First-principles data

r²SCAN run on TiNi2Ga2 in Pmmn finished: Re(ε) at 633 nm = 2.7, imaginary part of the dielectric function at 633 nm = 19
r²SCAN+rVV10 run on rhombohedral Ca2BiSb in R3m finished: Re(ε) at 633 nm = 16, imaginary part of the dielectric function at 633 nm = 11
r²SCAN run on Zr2CS MAX phase finished: Re(ε) at 633 nm = 0.03, imaginary part of the dielectric function at 633 nm = 11
r²SCAN run on tetragonal Ti2Ni3PdAl2 in P-4m2 finished: Re(ε) at 633 nm = 7.7, imaginary part of the dielectric function at 633 nm = 16